First-principles data

According to DFT-r2SCAN, a Ga atom (neighbours O at 1.81, 1.84 and 1.86 Å; nearest metal Zn at 2.86 Å; 3.67 Å from the defect) with the most spin in its sphere at an O vacancy holding one H (charge 0; as H on metal; the missing O was bonded to 1 In and 3 Zn; nearest metals Zn at 1.9 Å, Zn at 2.2 Å, In at 2.2 Å, Zn at 2.4 Å and Zn at 3.2 Å) in amorphous 2:1:3 indium-gallium-zinc oxide (remark: a learned potential made the glass; it may ionize in a larger cell; this form is never the stable one in HSE06) has a N_s↑ − N_s↓ in the atom's PAW sphere of 0.079 electrons, an atomic p spin population (PAW sphere) of 0.088 electrons and a d-orbital spin population in the atom's PAW sphere of 0.015 electrons.
At the r2SCAN+rVV10 level, dicarbonyl(cyclopentadienyl)(ethyl)ruthenium adsorbed on pristine Ru(0001) (lateral cell area: 1.01 nm²) shows a difference in cell dipole moment, after minus before adsorption (positive if its positive end points outward) of 0.64 e Å, a work-function shift on adsorption of -1.17 eV, a ZPE correction to the adsorption energy of -0.05 eV and a ΔS_ads (harmonic, 250 °C, 1 bar) of -228 J/(mol K).
At the DFT-r2SCAN level, a Ru_{i} center in monoclinic hafnium(IV) oxide (total magnetization (μB): 0 for q = 0, 1 for q = -1, metastable minimum for q = -1) (remark: one charge is never the lowest (negative U); from an extrapolated curve; such barriers missed their lab check, and real ones can be far lower) shows a classical electron capture barrier at charge 0 from the configuration coordinate diagram of 0.11 eV and a Marcus electron-capture barrier, q = 0 of 0.11 eV.
According to optB88-vdW//rev-vdW-DF2, Mo(NH)Cl3* decomposition to MoNCl3* + H* over Mo/N-terminated β-Mo2N(001) (remark: this method puts whole depositions too far uphill; the program warned about an electronic state) has a Δ_rE for separately adsorbed species of -0.05 eV.
According to r2SCAN ΔSCF on r2SCAN+rVV10 geometries, an F atom (bonded to Hf; one of 4 alike) of gaseous hafnium tetrafluoride (HfF4) (molecule in vacuo) (remark: its lab check passed, but lacked some of these elements) has a F 1s ionization potential (IP, relative to vacuum, aligned to one experimental line) of 692.60 eV, a F 1s binding energy minus that of F bonded to H in gaseous HF of -1.71 eV, an initial-state term of ΔE_B(F 1s) relative to F attached to H in HF gas of 0.24 eV and an electronic relaxation part of the fluorine 1s XPS shift, referenced to F attached to H in HF vapour of -1.95 eV.
At the CCSD(T)//PBE0-D3(BJ) level, the gas-phase reaction RhBr3 + H2 → RhHBr2 + HBr (remark: not checked against measurements; a ground state's spin is unsure) shows a reaction enthalpy change, ΔH_rxn (298 K) of 10.3 kJ/mol.
According to rev-vdW-DF2, the reaction OSiO* → SiO* + O* on Rh(111) (remark: not checked against measurements) has a Δ_rE for separately adsorbed species of -0.07 eV.
According to r2SCAN+rVV10, an unsupported (110) nanosheet comprising 8 cationic layers of orthorhombic Pca21-ZrO2 (polar axis [001], HCl-covered surfaces (3 HCl/37 Å² each)) (remark: not checked against measurements) has an average M–OH bond length for surface OH coordinated to 3 cations of 2.27 angstrom, an average Bader charge of surface OH bonded to 3 cations of -0.70 e, a mean metal–ligand bond length of surface H2O species attached to 1 metal centre of 2.20 angstrom and a mean Bader charge of surface μ_1-H2O of -0.01 e.
At the DFT-r2SCAN level, an N vacancy near the interface of pseudomorphic Al0.25Ga0.75N on GaN(0001) (4.1 Å into the Al0.25Ga0.75N from interface 2, the N face, (000-1), of GaN against Al0.25Ga0.75N, at a site bonded to 1 Al + 3 Ga) (remark: one site in one model; shallow levels aren't counted) shows a stable charge state across the GaN band gap of 1 e.
According to DFT-r2SCAN, an extra Cu atom in hydrogenated amorphous silicon carbide (SiC:H) with 42% H (charge state +1, ground-state site in each structural model, averaged over models) (remark: this method missed its lab check; the glass is a bond-switching model) has a shortest Cu–X distance (X = any atom) of 1.64 angstrom.
At the DFT-HSE06 level, Nb on Ti's site in rutile TiO2 in P42/mnm (remark: this method missed its lab check on levels) shows an emission FWHM at 300 K for hole capture in charge state 0 of 0.70 eV.
According to DFT-HSE06, a vacancy of Se in free-standing monolayer WSe2 (2H) under 2% biaxial compression (remark: such values missed their lab check) has a (0/1−) charge transition level above the VBM of 1.79 eV, a (0/1−) charge transition level below the CBM of 0.37 eV and a (0/-1) transition level referenced to vacuum of -3.62 eV.
According to DFT-HSE06, Ni_{i} migration in beta-gallium sesquioxide in #12 (path: the lowest for long-range travel along one line, charge +2) (remark: a rival form or path lies close; the supercell may bias an open shell's anisotropy; not checked against measurements) has a lowest principal value of the migration dipole tensor, P_saddle − ⟨P_ground⟩ with the ground state averaged over its orientations (positive when it dilates the lattice) of -15.6 eV, a middle principal value of the elastic dipole difference between the transition state and the orientational average of the ground state, positive for expansion of -6.3 eV and a largest eigenvalue of ΔP_ij = P_ij(saddle) − ⟨P_ij(ground state)⟩ averaged over orientations (positive for lattice expansion) of 5.4 eV.
At the B2GP-PLYP-D3(BJ)//ωB97X-D3(BJ) level, gaseous NbO(OMe)⁻ (quartet, anion of: methoxooxoniobium) (remark: the doublet is spin-contaminated, so the true gap may differ much; a ground state's spin is unsure) shows an electronic spin-state splitting E_doublet − E_quartet of 0.08 eV.
At the CCSD(T)//PBE0-D3(BJ) level, the gas-phase reaction Al(N(CH3)2)2(dmap) → Al(CH3N(CH3)CH2CH(CH2)O)(N(CH3)2) + HN(CH3)2 (dmap: 1-dimethylamino-2-propoxide) (remark: not checked against measurements) shows a molar enthalpy of reaction at 298 K of 208.0 kJ/mol.
According to HSE06 on r2SCAN geometries, an O atom (bonded to 1 In, 1 Ga and 1 Zn; 3.03 Å from the defect) at an O vacancy holding two H (charge 0; as two H on metals; the missing O was bonded to 2 Ga and 1 Zn; nearest metals Ga at 1.7 Å, Ga at 1.9 Å, Zn at 2.0 Å, Zn at 3.8 Å and In at 3.9 Å) in amorphous InGaZnO4 (remark: such values missed their lab check; a learned potential made the glass) has a C_Q(¹⁷O) of 4.88 MHz.
According to collision-limit rate theory on r2SCAN-D4//ωB97X-D3(BJ), the protonolysis reaction Al(CH3)2Cl(g) + N2H4(g) → Al(NH2NH)(CH3)2(g) + HCl(g) (remark: the same calculation in ωB97M-V missed its lab check on rates; no saddle was found, and the real rate may be far lower; the pair may be trapped as a complex; a second search found a slower path, over a saddle) has a log10 of the upper-bound bimolecular rate constant in cm³/(molecule·s) at 100 °C (high-pressure limit) of -20.3, a log10 of the upper-bound bimolecular rate constant in cm³/(molecule·s) at 200 °C (high-pressure limit) of -18.1, a log10 of the upper-bound bimolecular rate constant in cm³/(molecule·s) at 300 °C (high-pressure limit) of -16.7 and a log10 of the upper-bound bimolecular rate constant in cm³/(molecule·s) at 400 °C (high-pressure limit) of -15.7.
According to RPBE ΔSCF on r2SCAN+rVV10 geometries, a Si atom (in H7NSi3; bonded to 3 H and N) of reacted trisilylamine (split into H7NSi3 (on Co and Si), H (on Co) and H (on Co and Si)) on clean CoSi2(111) surface with Si–Co–Si trilayer termination (θ = 0.91 nm⁻²) (remark: not checked against measurements; other products may be lower) has a vacuum-referenced Si 2p3/2 BE shift (adsorbate-free substrate's work function added) from the gas-phase SiH3(NSi2H6) value for Si with bonds to 3 H and N of -0.98 eV.
At the DFT-r2SCAN level, LuNiSi2 in Cmcm (r2SCAN structure, axes a < c < b) shows a ballistic conductance per unit area across the (111) plane of 0.559 ×10¹⁵ S/m².
According to r2SCAN + Boltzmann transport with electron-phonon scattering, rhodium monogermanide in #62 (c > a > b) (remark: this method missed its lab check on Hall coefficients for a constant mean free path; so anisotropic that a polycrystal's value can lie far from the mean) has a low-field Hall coefficient R_0 for H ∥ a at T = 295 K of 4.21 ×10⁻¹⁰ m³/C, an initial slope dρ_H/dB of the ordinary Hall resistivity for B ∥ b at 295 K (negative if electron-like) of 2.55 ×10⁻¹⁰ m³/C, a 295 K low-field ordinary Hall coefficient (B along c, electrons negative, holes positive) of 4.80 ×10⁻¹⁰ m³/C, an orientation-averaged normal Hall coefficient at 295 K (low field, negative for n-type conduction) of 3.85 ×10⁻¹⁰ m³/C and a 295 K Hall mobility calculated from directional means (phonon scattering only) of 9.0 cm2/V·s.
According to r2SCAN + transition-state theory, V_O in a-In-Zn-O (In:Zn = 5:1) (sample #2, 174 atoms) (remark: a learned potential made the glass; not checked against measurements) has a lg(D / cm² s⁻¹) at 100 °C for q = +2 of -17.2, a lg(D / cm² s⁻¹) at 200 °C for q = +2 of -14.1, a lg(D / cm² s⁻¹) at 300 °C for q = +2 of -12.2 and a lg(D / cm² s⁻¹) at 400 °C for q = +2 of -10.9.
According to PBE0-D3(BJ)/SMD//B3LYP-D4 with no outer waters, the reaction of [Fe(H2O)6]³⁺ with CH5N in water to yield [Fe(CH5N)(H2O)5]³⁺ and H2O (ligand, in any protonation state: methylamine) (remark: the same calculation in ωB97M-V/SMD missed its lab check; the method's mean absolute error on like measurements is 8.8 log units) has a log10 K_assoc at T = 25 °C of 7.5.
According to PBE0-D3(BJ)//ωB97X-D3(BJ), the gas-phase dissociation InMe(Me-amd) → InMe + Me-amd (Me-amd: N,N'-dimethylacetamidinato) (remark: not checked against measurements) has a bond dissociation energy D_0 of 1.91 eV.
At the r2SCAN+rVV10 level, a Si atom (in ClH2Si; bonded to 2 H and Cl, and to N of the surface) of the adsorbed product of the step N-H* + SiH2Cl2 → N-SiH2Cl* + HCl on β-Si3N4 (0001) facet functionalized with NH2 at 6.0/nm² and NH at 6.0/nm² (θ = 0.67 nm⁻²) (remark: the product may have lower forms) shows a Si-H bond distance of 1.48 angstrom, a Si-Cl bond distance of 2.09 angstrom, an adsorbate–surface Si–N bond length of 1.68 angstrom and a z coordinate relative to the highest non-hydrogen atom of the slab without adsorbate of 1.6 angstrom.
At the DFT-r2SCAN level, the 24 non-hydroxyl O atoms (those within 4 Å of the defect) at an O vacancy holding two H (charge +2; as one H on metal and a hydroxyl; the missing O was bonded to 2 In, 1 Ga and 1 Zn; nearest metals Zn at 2.0 Å, Ga at 2.1 Å, In at 2.5 Å, In at 2.9 Å and Ga at 3.2 Å) in amorphous 1:2:1 indium-gallium-zinc oxide (remark: not checked against measurements; a learned potential made the glass; without the cell's charged background, about 0.2 eV higher per unit of positive charge) shows an average initial-state O 1s BE shift vs. the same atoms in the defect-free cell of 0.13 eV.
According to PBEsol on r2SCAN+rVV10 geometries, anatase TiO2 with 2 Er for Ti and 1 O vacancy in 16 formula units (lowest arrangement found, stress-free, space group P1, the ideal anatase cell's axes a ≤ b) (remark: this method missed its lab check; the anatase cell is probably only metastable) has an electronic dielectric constant along a of 5.90, a high-frequency dielectric constant along b of 6.17 and an ε_∞ along c of 5.62.
At the LAK on r2SCAN geometries level, an In atom (bonded to 6 O at 2.12 to 2.20 Å) in amorphous 10:1:1 indium-gallium-zinc oxide (non-defective cell, melt-quench realization 1) (remark: such values missed their lab check, which had only other elements; a learned potential made the glass) shows a C_Q (e²qQ/h) of ¹¹⁵In of 109 MHz.
According to ωB97M-V//ωB97X-D3(BJ), F⁻ production by DEA to gas-phase MoH2F2 with MoH2F as the neutral fragment (remark: not checked against measurements; a ground state's spin is unsure) has a thermodynamic energy threshold E_thr at 0 K of 2.03 eV.
At the transition-state theory on rev-vdW-DF2//r2SCAN+rVV10 level, (cyclopentadienyl)tris(dimethylamido)hafnium adsorbed on a full inhibitor layer of N,N-dimethylaniline (bound by PhNMe2 → C8H10N* + ½ H2; 2.0 per nm²), less one molecule per cell, on pristine W(110) (1.48 nm² surface unit cell, gas-phase pressure of 10 Pa) (remark: not checked against measurements; with estimated vibrations) shows a log10(θ) at adsorption-desorption equilibrium for the intact molecule, 250 °C, reactions ignored of -2.0.
According to ωB97M-V//ωB97X-D3(BJ), gaseous IrMeF3⁺ (singlet, cation of: trifluoro(methyl)iridium) has a singlet–triplet splitting ΔE_ST (triplet minus singlet, no ZPE) of 0.19 eV.
According to DFT-HSE06, a Hf_{Mo} center in 2H-molybdenum(IV) telluride in #194 has a most positive stable charge state of 0.00 e and a minimum stable charge q_min of -2 e.
At the r2SCAN+rVV10 level, an epitaxial Co film lattice-matched in plane to the bare TiN(100) substrate (3-monolayer film) shows a workfunction of 4.24 eV, a nearest-neighbour distance between first-layer atoms and substrate N atoms of 1.91 angstrom, an atoms-in-molecules (AIM) charge per atom of the first layer of -0.06 e, an absolute value of the Hirshfeld-projected spin moment per atom, top layer of 2.06 Bohr magnetons and a surface d-band center vs. E_F, top layer of -1.69 eV.